Simulation summary

AbA-BaB-AbA polytype of 3-layer WSe2, stacking listed bottom to top, anions in uppercase
functional: r2SCAN+rVV10
remark: not checked against measurements
electrostatic potential offset of layer 2 relative to layer 1 (averaged over each layer's atoms, layers labelled from the bottom): 7.0 mV
interlayer electron transfer from layer 1 up to layer 2: -0.09 ×10¹² cm⁻²
electrostatic potential offset of layer 3 relative to layer 2 (averaged over each layer's atoms, layers labelled from the bottom): -7.0 mV
interlayer electron transfer from layer 2 up to layer 3: 0.09 ×10¹² cm⁻²

3-layer WS2 structure ordered AbA, CaC, AcA from bottom to top, stacking listed bottom to top, anions in uppercase
functional: r2SCAN+rVV10
remark: not checked against measurements
electrostatic potential offset of layer 2 relative to layer 1 (averaged over each layer's atoms, layers labelled from the bottom): 60.3 mV
interlayer electron transfer from layer 1 up to layer 2: -1.74 ×10¹² cm⁻²
electrostatic potential offset of layer 3 relative to layer 2 (averaged over each layer's atoms, layers labelled from the bottom): -6.9 mV
interlayer electron transfer from layer 2 up to layer 3: 0.07 ×10¹² cm⁻²

3-layer stack of BN in Ab Bc Ab stacking, stacking listed bottom to top, anions in uppercase
functional: LDA
remark: not checked against measurements
electrostatic potential offset of layer 2 relative to layer 1 (averaged over each layer's atoms, layers labelled from the bottom): 157.3 mV
electrostatic potential offset of layer 3 relative to layer 2 (averaged over each layer's atoms, layers labelled from the bottom): -157.3 mV